When Na2SnGeCl6 (space group R3, rhombohedral) is calculated with BLYP (remark: doubtful), the ε_∞ (isotropic average) is 2.909, the directionally averaged long-wavelength refractive index is 1.705 and the birefringence (n_e − n_o) is -0.020.
When Fr2SeS2 (space group Cmc21) is calculated with r2SCAN meta-GGA, the ε_∞ (isotropic average) is 3.904 and the directionally averaged long-wavelength refractive index is 1.976.
We ran EV93 on In3TaS4 (space group I-43m) and found that its ε_∞ (isotropic average) is 7.417, its directionally averaged long-wavelength refractive index is 2.723 and its birefringence (n_e − n_o) is 0.000.
When the zinc indium aluminum sulfide ZnInAlS4 (space group I-4, tetragonal) (-3% (100) biaxial strain) is calculated with r²SCAN+D3(BJ)-ATM, the ε_∞ (isotropic average) is 5.205 and the directionally averaged long-wavelength refractive index is 2.281.
We ran r²SCAN+D3(BJ) on Zn2GeO4 (space group Imma, orthorhombic) (keeping the Zn2SiO4 lattice) and found that its ε_∞ (isotropic average) is 3.998 and its directionally averaged long-wavelength refractive index is 2.000. As measured, unstrained Zn2GeO4 (R-3) has a refractive index of 1.769 (at 589 nm, middle principal value).
When La3YIn4S12 (space group Pm) is calculated with GGA-PBEsol, the ε_∞ (isotropic average) is 8.694 and the directionally averaged long-wavelength refractive index is 2.949.
We ran r2SCAN meta-GGA on ZnCdTi4O10 (space group Amm2) and found that its ε_∞ (isotropic average) is 3.856 and its directionally averaged long-wavelength refractive index is 1.964.
When the strontium silver oxide SrAgO2 (space group C2/m, monoclinic) (ε_[001] = -1.2%, uniaxial) is calculated with GGA-PBEsol (remark: doubtful), the ε_∞ (isotropic average) is 10.70 and the directionally averaged long-wavelength refractive index is 3.271.
When ordered ZnSe0.75Te0.25 (space group I-42m, tetragonal) is calculated with r2SCAN meta-GGA, the ε_∞ (isotropic average) is 6.819 and the directionally averaged long-wavelength refractive index is 2.611.
We ran GGA-PBEsol on the cesium magnesium lead selenide Cs2MgPbSe4 (space group I-42m, tetragonal) (remark: doubtful) and found that its ε_∞ (isotropic average) is 6.021 and its directionally averaged long-wavelength refractive index is 2.454.
When Li4Sr3SnPbN6 (space group Cm) is calculated with r2SCAN meta-GGA, the ε_∞ (isotropic average) is 5.903 and the directionally averaged long-wavelength refractive index is 2.430.
When Al6AsP3Sb2 (space group P1, triclinic) is calculated with GGA-PBEsol (remark: doubtful), the ε_∞ (isotropic average) is 9.915 and the directionally averaged long-wavelength refractive index is 3.149.
We ran r2SCAN meta-GGA on Sr2Ga2Al2Te5S3 (space group P1, triclinic) and found that its ε_∞ (isotropic average) is 5.899 and its directionally averaged long-wavelength refractive index is 2.429.
We ran GGA-PBEsol on MgCd2SeTe2 (space group P3m1) (remark: doubtful) and found that its ε_∞ (isotropic average) is 7.631 and its directionally averaged long-wavelength refractive index is 2.762.
We ran GGA-PBEsol on CuInSO (space group C2/m) (remark: doubtful) and found that its ε_∞ (isotropic average) is 6.925 and its directionally averaged long-wavelength refractive index is 2.632.
When monoclinic HfO2 (space group P21/c) is calculated with r2SCAN meta-GGA, the ε_∞ (isotropic average) is 4.541 and the directionally averaged long-wavelength refractive index is 2.131. Experimentally, HfO2 (monoclinic, P21/c) has a refractive index of 1.88 (film, at 630 nm, sputtered 120 min, 410 nm thick, spectrophotometry). Experimentally, HfO2 (phase not stated) has an electronic permittivity of 4 (from refractive index squared).
When Na2AuPO4 (space group I-42m, tetragonal) (keeping the Na2AgPO4 lattice) is calculated with GGA-PBEsol (remark: doubtful), the ε_∞ (isotropic average) is 3.808 and the directionally averaged long-wavelength refractive index is 1.951.
When ordered BaS0.25Se0.75 (space group Pmmm, orthorhombic) is calculated with r2SCAN meta-GGA, the ε_∞ (isotropic average) is 4.663 and the directionally averaged long-wavelength refractive index is 2.159.
We ran GGA-PBEsol on NaCuHgHfSSe3 (space group P1) (remark: doubtful) and found that its ε_∞ (isotropic average) is 8.126 and its directionally averaged long-wavelength refractive index is 2.851.
When the yttrium silver sulfide YAgS2 (space group P-3m1, trigonal) is calculated with EV93, the ε_∞ (isotropic average) is 7.429 and the directionally averaged long-wavelength refractive index is 2.726.
We ran GGA-PBEsol on Ba2Sb2Se5 (space group P21/c) (remark: doubtful) and found that its ε_∞ (isotropic average) is 10.00 and its directionally averaged long-wavelength refractive index is 3.162.
When La4O2TeS3 (space group Cm, monoclinic) is calculated with GGA-PBEsol (remark: doubtful), the ε_∞ (isotropic average) is 7.308 and the directionally averaged long-wavelength refractive index is 2.703.
We ran AM05 on Na2H6GeO6 (space group R-3, rhombohedral) and found that its ε_∞ (isotropic average) is 2.760, its directionally averaged long-wavelength refractive index is 1.661 and its birefringence (n_e − n_o) is 0.037.
We ran AM05 on NaAlPH (space group P63mc) (at 2.5 GPa) and found that its ε_∞ (isotropic average) is 5.976, its directionally averaged long-wavelength refractive index is 2.445 and its birefringence (n_e − n_o) is -0.399.